DFT (r2SCAN) predicts that SrLaPd2P2 [P-3m1] has a Vzz(Sr) of -3.40 ×10²¹ V/m², a strontium electric field gradient (EFG) asymmetry parameter of 0.00, a magnitude of CQ(Sr) of 25.1 MHz, a highest pure quadrupole resonance frequency of strontium of 4.18 MHz, a Vzz(La) of -2.37 ×10²¹ V/m² and a lanthanum electric field gradient (EFG) asymmetry parameter of 0.00.

DFT (r2SCAN) gives YSc3C2Te2 [P3m1] a resistivity–mean free path product along the worst axis of 159 ×10⁻¹⁶ Ω m².

DFT (r2SCAN) gives Ca2NiIrN2 [Pmmm] a mean atoms-in-molecules (AIM) basin volume for Ca of 12.6 Å^3, a mean atoms-in-molecules (AIM) basin volume for Ni of 17.8 Å^3, a mean atoms-in-molecules (AIM) basin volume for Ir of 24.7 Å^3 and a mean atoms-in-molecules (AIM) basin volume for N of 13.0 Å^3.

r2SCAN+rVV10 predicts that IrKCl₆ [F-43m] has a real dielectric function ε1(633 nm) of 2.1 and an imaginary part of the dielectric function at 633 nm of 0.81.

r2SCAN+rVV10 gives MgLaCsI₆ [P312] a Vzz(I) of -13.6 ×10²¹ V/m², an iodine electric field gradient (EFG) asymmetry parameter of 0.67, a magnitude of CQ(I) of 226 MHz and a highest pure quadrupole resonance frequency of iodine of 63.1 MHz.

DFT (r2SCAN) predicts that Ga₆IrY₂ [C2/m] has a shortest Ir–Ga bond length of 2.55 Å and a shortest Y–Ga bond length of 2.93 Å.

r2SCAN+rVV10 predicts that InCu₂Bi₂O₄Se₂ [I4/mmm] has a formation enthalpy of -1.06 eV per atom.

DFT (r2SCAN) predicts that AlCu₂Ca [P6₃/mmc] has an average volume per atom of 19.2 Å3/atom.

r2SCAN+rVV10 shifted to the HSE06 gap predicts that C₁₀H₁₂INO₆S [P1] has a refractive index at 589 nm in a direction 6° from the a axis of 1.74, a refractive index at 589 nm for light polarized at 30° to b of 1.83 and a principal index of refraction at λ = 589 nm with vibration direction 43° from c of 1.90.

hybrid DFT (HSE06) predicts that Sr₂LiRbBr₆ [R3] has a calculated bandgap energy of 5.72 eV.

DFT (r2SCAN) gives SnAu₄Cu₄ [I4/m] (remark: metallic, and in good metals electrons carry most of the heat) a bulk/shear modulus ratio of 7.50, a longitudinal sound velocity vL of 3.25 km/s, a shear-wave speed cs of 1.09 km/s, a mean acoustic wave velocity of 1.24 km/s, a Debye characteristic temperature of 148 K and a minimum lattice thermal conductivity κ_min of 0.48 W/mK.

r2SCAN+U predicts that WMgF₆ [R-3] has an average net Bader charge per Mg atom of 1.81 e, an average net Bader charge per W atom of 2.80 e and an average net Bader charge per F atom of -0.77 e.

r2SCAN+U shifted to the HSE06 gap predicts that LiTiO2 [Fddd] has a na(589 nm) of 2.53, a refractive index along the b axis at 589 nm of 2.64 and a refractive index at 589 nm for light polarized along c of 2.32.

DFT (r2SCAN) gives Nb₂PbK₂O₇ [I4/mmm] a calculated smallest direct gap of 2.58 eV and a calculated band gap in the presence of spin-orbit coupling of 1.84 eV.

r2SCAN+rVV10 predicts that MgAgRb₂Cl₅ [Cmc2₁] has a Vzz(Ag) of 12.6 ×10²¹ V/m², a silver electric field gradient (EFG) asymmetry parameter of 0.70, a Vzz(Mg) of -1.10 ×10²¹ V/m², a magnesium electric field gradient (EFG) asymmetry parameter of 0.67, a magnitude of CQ(Mg) of 5.31 MHz and a highest pure quadrupole resonance frequency of magnesium of 1.48 MHz.

DFT (r2SCAN) gives OsYbO₃ [Cmcm] a wavelength at the reflectance minimum of 510 nm and a reflectance R(λ_dip) of 13 %.